Calculated properties

With r²SCAN, we obtain for tetragonal spinel copper chromite (001) (terminated by Cr2O4 over Cu, from the bulk band edges) an electron affinity of 5.03 eV.